Simulation summary

Calculations on a Ga atom (bonded to 4 O; 2.89 Å from the defect) at interstitial H (charge -1; as a hydroxyl; nearest metals Ga at 2.5 Å, Ga at 2.5 Å, Ga at 2.6 Å, Ga at 2.6 Å and Ga at 2.9 Å) in indium gallium oxide (amorphous, 1 In per 5 Ga) with r2SCAN (remark: not checked against measurements; a learned potential made the glass; metals trap two of the electrons, and in HSE06 such forms are almost never as stable as charge +1; includes a lasting rearrangement of the glass; without the cell's charged background, about 0.2 eV higher per unit of positive charge; with the core hole its sign may differ) yield an initial-state Ga 1s binding-energy shift (relative to its element's mean in the defect-free film) of 0.15 eV and an initial-state Ga 1s binding-energy shift (relative to the same atom without the defect) of 0.12 eV.